[r2SCAN meta-GGA] CuH2Pt2 (space group I4/mmm): E_form = 0.05 eV atom⁻¹
[r2SCAN meta-GGA] chalcopyrite As2GeMg: E_form = -0.36 eV atom⁻¹
[r2SCAN meta-GGA] Al4RhSi2Tb2 (space group I4/mmm): E_form = -0.80 eV atom⁻¹
[r2SCAN meta-GGA] pyrochlore Cr2O7Y2: E_form = -2.97 eV atom⁻¹
[r2SCAN meta-GGA] AlCo3Mn2 (space group P-3m1): E_form = -0.27 eV atom⁻¹
[r2SCAN meta-GGA] O2SrZn (space group Pnma): E_form = -2.32 eV atom⁻¹
[HSE06 hybrid DFT] beta-Li3TaO4 (space group C2/c): E_form = -2.58 eV atom⁻¹
[r2SCAN meta-GGA] AgAuSc2O4 (space group P-3m1): E_form = -2.46 eV atom⁻¹
[r2SCAN meta-GGA] CrIn16Ti47 (space group Cm): E_form = -0.18 eV atom⁻¹
[r2SCAN meta-GGA] NaO4V2 (space group C2/c): E_form = -2.52 eV atom⁻¹
[r²SCAN+rVV10] In4PbTe7 (space group Pmn21): E_form = -0.41 eV atom⁻¹
[r2SCAN meta-GGA] Mg2Pd3Sb (space group P-3m1): E_form = -0.65 eV atom⁻¹
[vdW-DF-cx] Bi2OSe2 (space group P4/nmm): E_form = -0.68 eV atom⁻¹
[r²SCAN+rVV10] F6GaLiMg (space group P42nm): E_form = -3.34 eV atom⁻¹
[OFR2] Pt5V (space group Cmmm): E_form = -0.36 eV atom⁻¹
[r²SCAN+rVV10] O3-NaCoO2 (space group R-3m): E_form = -1.65 eV atom⁻¹
[r²SCAN+rVV10] CoFe8 (space group I4/mmm): E_form = -0.06 eV atom⁻¹
[r²SCAN+rVV10] CoNbTe5 (space group Cmcm): E_form = -0.31 eV atom⁻¹
[r²SCAN+rVV10] F5LiSi (space group C2/c): E_form = -3.37 eV atom⁻¹
[r2SCAN meta-GGA] Ca2Li3 (space group Fdd2): E_form = 0.00 eV atom⁻¹
[r2SCAN meta-GGA] Ag2Sr3 (space group R-3): E_form = -0.24 eV atom⁻¹
[r²SCAN+rVV10] MoTa (space group Cmmm): E_form = -0.11 eV atom⁻¹
[HSEsol] O6Si2Ti (space group C2/c): E_form = -3.07 eV atom⁻¹
[r2SCAN meta-GGA] Ga3Tb (space group P63/mmc): E_form = -0.60 eV atom⁻¹